First-principles data

Compound, Symmetry, Case, Method, Remark, Result
scheelite-type ZrSiO4, -, ε_biax = +1.6% in the (001) plane, PBEsol, -, calculated minimum direct band gap 4.183 eV
AuIrS2, "R-3m, no. 166", -, PET-OMat-S (machine-learned potential), -, elastic stiffness coefficient c44 18.96 GPa; Poisson's ratio ν_H in the Hill approximation 0.359; polycrystalline longitudinal elastic wave velocity v_l 4.093 km s⁻¹; polycrystalline transverse sound velocity 1.920 km s⁻¹; θ_D^el 238.4 K
Zr2Te3SeCl4, "Cm, no. 8", applied [100]–[010] shear of +4.5%, BEEF-vdW, -, E_strain 4.112 meV per atom; τ_shear 0.958 GPa
GaBNAs, "P-6m2, no. 187", "under biaxial strain of -3% in the (0001) plane, other dimensions fixed", rev-vdW-DF2, doubtful: the gap is so narrow that the bands may be crossed or inverted, calculated minimum direct band gap 0.267 eV
IrZn2Ge, "P6_3/mmc, no. 194", -, OFR2, -, volume per atom 15 Å3/atom
corundum-type In2S3, -, ε_biax = -1% in the (11-20) plane, HSE06, -, strain along the (11-20) plane normal 1.004 %
La2PtS, "R-3m, no. 166", -, r2SCAN, -, density of electronic states g(E) within roughly 0.2 eV on either side of the Fermi level 0.694 states/eV per atom; mean magnitude of the group velocity on the Fermi surface 2.579 10⁵ m/s
Ca3SeSiC2, "Cmmm, no. 65", -, HISS, -, directionally averaged hole effective mass (harmonic mean) 0.784 m₀; highest Gamma-point phonon wavenumber of the calculated cell 1176 cm-1